Calculated properties

Formula & Case & Theory & Remark & Result \\
\hline
elementary step acac* + N2H4* -> Hacac* + NH2NH* on the Rh(100) surface & Hacac: acetylacetone (enol), acac: acetylacetonate & RPBE//rev-vdW-DF2 & not checked against measurements & reaction energy with each species adsorbed separately -0.22 eV \\
CH3C(C)OH* → CH2C(C)OH* + H* on Ir(100) & - & optB88-vdW//rev-vdW-DF2 & not checked against measurements & reaction energy with each species adsorbed separately 0.10 eV \\
reaction Al(CH3CH(CH2)CH3)* → Al* + CH3CH(CH2)CH3* on Al/Cu-terminated θ-CuAl2(101) & - & optB88-vdW//rev-vdW-DF2 & this method puts whole depositions too far uphill & reaction energy with each species adsorbed separately 0.06 eV \\
the reaction CH3OH* → CH3O* + H* on Ru(0001) precovered with 2.9 CH2CHCH2 per nm² & 1.02 nm² cell & r2SCAN+rVV10//rev-vdW-DF2 & not checked against measurements & reaction energy with each species adsorbed separately -0.95 eV \\
Mo(NH3)(CO)4* → Mo(NH2)(CO)4* + H* on the Mo/N-terminated β-Mo2N(001) surface & - & rev-vdW-DF2 & this method puts whole depositions too far uphill; a ligand is bound by another atom than usual & reaction energy with each species adsorbed separately -0.56 eV \\
the reaction NH3* → NH2* + H* on Mo(110) precovered with 1.1 PhMe per nm² & 1.75 nm² cell & rev-vdW-DF2 & not checked against measurements & reaction energy with each species adsorbed separately -0.94 eV \\
the reaction Ti(N(CH3)2)2Cl* → Ti(N(CH3)2)Cl* + N(CH3)2* on Si/Ti-terminated Ti5Si3(0001) & - & r2SCAN+rVV10//rev-vdW-DF2 & this method puts whole depositions too far uphill; run without spin, with rev-vdW-DF2's change with spin added; the program warned about an electronic state & reaction energy with each species adsorbed separately -0.12 eV \\
CH3N(CH2)CH2* → CH2N(CH2)CH2* + H* on Pt(111) & - & RPBE//rev-vdW-DF2 & not checked against measurements & reaction energy with each species adsorbed separately -0.20 eV \\
hydrogen-containing amorphous carbon (36 at.% H, cell formula C96H54) & reaction C=C + HBr → C(Br)-CH of one molecule with one C=C bond, at one 1.37 Å bond picked for a low product, with the attacked C bonded to 1 H and 2 C, and the double bond's other C to 3 C at angles of 108° and 127° to the bond & r2SCAN on r2SCAN+rVV10 geometries & the same calculation in r2SCAN+rVV10 missed its lab check on reaction energies; the glass is a bond-switching model & net reaction energy E_rxn (reference: molecule in vacuum and empty glass matrix, negative values favorable) -1.44 eV \\
amorphous phase of InGaZnO4 & reaction Ga-O + H2O → Ga-OH + H-O of one molecule with one Ga-O bond, at a representative 1.84 Å Ga–O bond, with the attacked Ga coordinated by 4 O, and the leaving O by 2 Ga and 1 Zn at 118° and 122° to that bond & r2SCAN+rVV10 & this method missed its lab check on reaction energies; a learned potential made the glass; other bonds change too; the search is unsure in glasses with a metal; the attacked bond doesn't fully break; includes a lasting rearrangement of the glass & net reaction energy E_rxn (reference: molecule in vacuum and empty glass matrix, negative values favorable) 0.60 eV \\
Si0.5Ge0.5(100) (2×1) reconstruction with one Cl on each atom of the dimers & etch step (*GeCl)(*Si)2SiCl + H(g) → Si-H-Si, with the radical bridging the two atoms whose bond has parted (H• breaking the Si-Si back bond), initial-state d(Si–Cl) = 2.05 Å, d(Si–Si) = 2.35, 2.36 Å, d(Si–Ge) = 2.47 Å, 1.22 nm² surface cell & rev-vdW-DF2//r2SCAN+rVV10 & not checked against measurements; its electronic state is in doubt; one random arrangement of the alloy & reaction energy ΔEr from the isolated reactants to the product -0.78 eV \\
CH3CH2CH2C* → CH3CH2CHC* + H* on Al/Ru-terminated RuAl(110) & - & rev-vdW-DF2 & not checked against measurements & reaction energy with each species adsorbed separately 0.00 eV \\
the reaction Al(CH3)2(Cp)* → Al(CH3)2* + (Cp)* on Al-terminated NiAl(100) & - & r2SCAN+rVV10//rev-vdW-DF2 & this method puts whole depositions too far uphill; an adsorbate's ring lies on the surface, and has nearly left its metal & reaction energy with each species adsorbed separately -0.73 eV \\
reaction H2* → 2 H* on Ni/Si-terminated NiSi(111) precovered with 1.9 (EtCp) per nm² & 1.54 nm² of surface per periodic cell & RPBE//rev-vdW-DF2 & not checked against measurements & reaction energy with each species adsorbed separately -1.13 eV \\
organosilicate glass (SiCOH) with one methyl group to each Si (modelled as Si22C22O33H66) & reaction Si-CH3 + HBr → Si-Br + CH4 of one molecule with one Si-CH3 bond, at one 1.84 Å bond picked as typical, with the attacked Si bonded to 3 O and 1 C, and the leaving C to 3 H and 1 Si at angles of 109°, 112° and 112° to the bond & PBE0-D3(BJ) on r2SCAN+rVV10 geometries & the same calculation in r2SCAN+rVV10 missed its lab check on reaction energies; the glass is a bond-switching model & reaction energy ΔE (from the isolated molecule and bare glass, byproduct released as gas, negative if favorable) -1.00 eV \\
phosphosilicate glass (PSG) with P:Si = 1:8 (Si32P4O74 model) & reaction Si-O + H2S → Si-SH + H-O of one molecule with one Si-O bond, one representative site, d(Si–O) = 1.61 Å, ∠Si–O–Si = 158°, attacked Si bound to 4 O, leaving O to 2 Si & rev-vdW-DF2 on r2SCAN+rVV10 geometries & the same calculation in r2SCAN+rVV10 missed its lab check on reaction energies; the glass is a bond-switching model & net reaction energy E_rxn (reference: molecule in vacuum and empty glass matrix, negative values favorable) 0.96 eV \\
reaction Hf(CH3O)(MeCp)2(CH3)* + H* → Hf(CH3O)(MeCp)(CH3)* + MeCpH* on Hf/N-terminated HfN(100) & MeCpH: 1-methylcyclopentadiene & r2SCAN+rVV10//rev-vdW-DF2 & this method puts whole depositions too far uphill & reaction energy with each species adsorbed separately -0.31 eV \\
surface reaction Al(CH3)2F_ads → Al(CH3)F_ads + CH3_ads on Ni2Al3(10-11), Al termination & - & optB88-vdW//rev-vdW-DF2 & this method puts whole depositions too far uphill & reaction energy with each species adsorbed separately -0.17 eV \\
elementary step Zr(CH3)2(ads) + H(ads) → Zr(CH3)(ads) + CH4(ads) on D023-ZrAl3(110) (Al termination) & - & rev-vdW-DF2 & this method puts whole depositions too far uphill & reaction energy with each species adsorbed separately 0.37 eV \\
α-cristobalite SiO2(101) with a single-silanol surface concentration of 4.9 × 10¹⁴ cm⁻² & reaction O-H* + O-SiH3* → (O)2SiH2* + H2 (later ligand exchange; following O-H* + SiH3(NiPr2) → O-SiH3* + HNiPr2; the grafted Si is bonded to one O of the surface), calculated in a cell of 1.63 square nanometers & HSE06-D3(BJ)//r2SCAN+rVV10 with a CCSD(T) cluster correction & not checked against measurements & reaction energy ΔE with the products at infinite separation -0.66 eV; ΔEr to the adsorbed state, before desorption -0.72 eV; desorption energy of the gas-phase product 0.06 eV \\
dimerized Si(100)-(2×1) with one terminal Si-F bond per dimer atom & etch step (*Si)2CF2 → the surface without it + CF2(g) (CF2 leaving; once the site has reacted with 1 F2; C in place of the reacting Si atom), computational cell spanning 1.18 nm² in the surface plane & RPBE//r2SCAN+rVV10 & r2SCAN+rVV10 missed its lab check on desorption & energy of reaction to form the isolated products 2.48 eV \\
reaction TaCp2* → Ta(cyclo[CCHCHCHCH])(Cp)* + H* on N-terminated ε-TaN(10-11) & - & rev-vdW-DF2 & this method puts whole depositions too far uphill; an adsorbate's ring lies on the surface, and has nearly left its metal & reaction energy with each species adsorbed separately -1.16 eV \\
reaction (EtCp)* → cyclo[C(CHCH3)CHCHCHCH]* + H* on Co/Si-terminated CoSi2(110) & - & rev-vdW-DF2 & not checked against measurements & reaction energy with each species adsorbed separately -0.24 eV \\
hydroxylated α-Al2O3(0001), with 15.3 bridging OH per nm² & reaction O-AlMe(OiPr)* + O3 → O-AlMe(OCMe2-OOOH)* (oxidant's insertion; following O-H* + AlMe2(OiPr) → O-AlMe(OiPr)* + CH4; the grafted Al is bonded to one O and one OH of the surface), 1.37 nm² cell & ωB97M-V//r2SCAN+rVV10 & not checked against measurements & overall reaction energy, from the separated reactants to the product -2.80 eV; reaction energy at the most stable site found, from separated reactants to product -2.95 eV \\